{"compound": "Ga2Cr3O8", "space_group": "No. 2", "method": "r²SCAN+U", "remark": "the magnetic order is undecided", "largest atomic moment [μB]": 2.30, "magnetisation [T]": 0.00, "lead of parallel spins over the best other order [meV per magnetic atom]": -1}
{"compound": "Li2Ba2Ir2O9", "space_group": "No. 164", "method": "r2SCAN", "largest atomic moment [μB]": 0.92, "magnetisation [T]": 0.00, "lead of parallel spins over the best other order [meV per magnetic atom]": -237}
{"compound": "MgMnVTe3", "space_group": "No. 187", "method": "r²SCAN+rVV10", "largest atomic moment [μB]": 4.43, "magnetisation [T]": 0.00, "lead of parallel spins over the best other order [meV per magnetic atom]": -93}
{"compound": "Mn6IrGe", "space_group": "No. 225", "method": "r2SCAN", "remark": "the magnetic order is undecided", "largest atomic moment [μB]": 3.80, "magnetisation [T]": 0.69, "size of the spin polarisation at Fermi level [%]": 17, "lead of parallel spins over the best other order [meV per magnetic atom]": -165}